First-principles data

Task: estimate the r2SCAN result for the (100) surface of Ti2IrGe2 (P4/mnc) (9.6 Å film).
Answer: surface formation energy 1.55 J/m2

Task: estimate the r2SCAN result for a (001) slab of scandium(III) telluride (No. 70) (18.2 Å film).
Answer: surface formation energy 0.36 J/m2

Q: What does r2SCAN give for a (110) slab of ordered Sr0.5Ca2.5Zn2 (No. 123) (7.8 Å film)?
A: The surface formation energy is 0.62 J/m2.

Q: What does PBEsol give for a (100) slab of phi-In2Ag (13.6 Å film)?
A: The surface formation energy is 0.76 J/m2.

Q: What does PET-MAD-S 1.6+D3(BJ) (machine-learned potential) give for a (110) slab of In2ScYN4 (No. 99) (4.7 Å film)?
A: The surface formation energy is 1.22 J/m2.

Q: What does r²SCAN+SOC give for the (100) surface of Ru3Rh (Imm2) (8.1 Å film) (remark: doubtful: it includes the strain energy of another functional's geometry)?
A: The surface formation energy is 3.43 J/m2.

Task: estimate the MS0 result for a (010) slab of AlGa2AsTe3 (No. 8) (6.1 Å film) (remark: doubtful: it includes the strain energy of another functional's geometry).
Answer: surface formation energy 0.45 J/m2

Task: estimate the r2SCAN result for the (10-11) surface of Fe5Co2 (R-3m) (10.1 Å film) (remark: doubtful: it includes the strain energy of another functional's geometry).
Answer: surface formation energy 3.04 J/m2

Q: What does optB86b-vdW give for the (110) surface of NbNiCuAl (F-43m) (10.6 Å film) (remark: doubtful: it includes the strain energy of another functional's geometry)?
A: The surface formation energy is 2.03 J/m2.

Q: What does LDA give for a (110) slab of Zn5PdPt4 (No. 123) (6.0 Å film) (remark: doubtful: it includes the strain energy of another functional's geometry)?
A: The surface formation energy is 2.08 J/m2.

Q: What does PET-OMat-S (machine-learned potential) give for the (110) surface of ScNiCu (I4mm) (4.5 Å film)?
A: The surface formation energy is 1.15 J/m2.

Task: estimate the r2SCAN result for a (001) slab of VCoO4 (No. 12) (5.9 Å film).
Answer: surface formation energy 0.74 J/m2

Task: estimate the WC result for a (110) slab of In2AuPd (No. 225) (11.7 Å film) (remark: doubtful: it includes the strain energy of another functional's geometry).
Answer: surface formation energy 0.68 J/m2

Q: What does PET-OMat-S (machine-learned potential) give for a (100) slab of GaIn4As2Sb3 (No. 44) (4.4 Å film)?
A: The surface formation energy is 0.32 J/m2.

Q: What does PET-OMat-S (machine-learned potential) give for a (11-20) slab of CuPt2Co4 (No. 166) (3.9 Å film)?
A: The surface formation energy is 2.07 J/m2.

Q: What does PBEsol give for a (001) slab of RhTaP (No. 62) (3.6 Å film)?
A: The surface formation energy is 2.45 J/m2.

Task: estimate the r2SCAN result for a (11-20) slab of δ-Al3Pd2 (4.2 Å film).
Answer: surface formation energy 1.49 J/m2

Q: What does PET-OMat-S (machine-learned potential) give for a (010) slab of Bi2PdCs2 (No. 63) (22.7 Å film)?
A: The surface formation energy is 0.09 J/m2.

Task: estimate the r²SCAN+SOC result for a (110) slab of CsPSSe2 (No. 71) (11.4 Å film) (remark: doubtful: it includes the strain energy of another functional's geometry).
Answer: surface formation energy 0.08 J/m2

Task: estimate the MACE-MPA-0 (machine-learned potential) result for a (010) slab of MoTi3Si4 (No. 36) (9.9 Å film).
Answer: surface formation energy 2.40 J/m2

Task: estimate the PET-OMat-S (machine-learned potential) result for the (0001) surface of Pd2Se3 (R-3c) (5.5 Å film).
Answer: surface formation energy 0.49 J/m2

Q: What does PET-MAD-S 1.6 (machine-learned potential) give for the (10-10) surface of CsSnBi (P63mc) (11.9 Å film)?
A: The surface formation energy is 0.42 J/m2.

Q: What does r2SCAN give for a (100) slab of Ag8Sb (No. 139) (13.0 Å film)?
A: The surface formation energy is 0.95 J/m2.

Q: What does r2SCAN give for a (110) slab of W4B3 (No. 12) (11.8 Å film)?
A: The surface formation energy is 3.72 J/m2.

Task: estimate the rMS-RPBEl result for a (110) slab of GaFe2Ti3 (No. 123) (6.2 Å film) (remark: doubtful: it includes the strain energy of another functional's geometry).
Answer: surface formation energy 2.17 J/m2

Task: estimate the vdW-DF3-opt1 result for the (110) surface of LaYRuCu (F-43m) (7.3 Å film) (remark: doubtful: it includes the strain energy of another functional's geometry).
Answer: surface formation energy 1.22 J/m2

Q: What does r²SCAN+D3(BJ) give for a (110) slab of Ag8Y (No. 139) (18.6 Å film) (remark: doubtful: it includes the strain energy of another functional's geometry)?
A: The surface formation energy is 1.27 J/m2.

Q: What does MACE-MPA-0 (machine-learned potential) give for a (010) slab of NiCo4Ru (No. 38) (5.0 Å film)?
A: The surface formation energy is 2.51 J/m2.

Task: estimate the EAM (force field) result for a (110) slab of Ni3Pt4Fe2 (No. 12) (10.2 Å film).
Answer: surface formation energy 2.65 J/m2

Task: estimate the HSE06 result for the (100) surface of Hg3Zn2Te5 (Imm2) (8.9 Å film).
Answer: surface formation energy 0.17 J/m2

Q: What does LDA give for a (110) slab of AlSc4Mg3 (No. 123) (9.9 Å film) (remark: doubtful: it includes the strain energy of another functional's geometry)?
A: The surface formation energy is 1.38 J/m2.

Task: estimate the vdW-DF-cx result for a (11-20) slab of AlInNSb (No. 156) (7.8 Å film).
Answer: surface formation energy 0.37 J/m2